Simulation summary

phonons alone in r2SCAN, at 300 K gives SrPt2Si [R-3m] a mean free path of conduction electrons at room temperature with the r2SCAN meta-GGA of 8.0 nm. phonons alone in r2SCAN, at 300 K predicts that niggliite (PtSn) has a mean free path of conduction electrons at room temperature with the r2SCAN meta-GGA of 14.4 nm. phonons alone in r2SCAN, at 300 K gives CaAu$_2$ [Imma, #74] a mean free path of conduction electrons at room temperature with the r2SCAN meta-GGA of 12.7 nm. phonons alone in r2SCAN, at 300 K gives Dy$_2$RhCu [Fm-3m, #225] a mean free path of conduction electrons at room temperature with the r2SCAN meta-GGA of 6.8 nm. phonons alone in r2SCAN, at 300 K predicts that Sc3ReC4 [Immm] has a mean free path of conduction electrons at room temperature with the r2SCAN meta-GGA of 11.8 nm. phonons alone in r2SCAN, at 300 K gives Ti$_2$Nb$_2$C$_3$Cl$_2$ [P-3m1, #164] a mean free path of conduction electrons at room temperature with the r2SCAN meta-GGA of 2.4 nm. phonons alone in r2SCAN, at 300 K gives DyGaSb$_2$ [C222$_1$, #20] a mean free path of conduction electrons at room temperature with the r2SCAN meta-GGA of 12.1 nm. phonons alone in r2SCAN, at 300 K predicts that CaGaN [P4/nmm, #129] has a mean free path of conduction electrons at room temperature with the r2SCAN meta-GGA of 17.8 nm.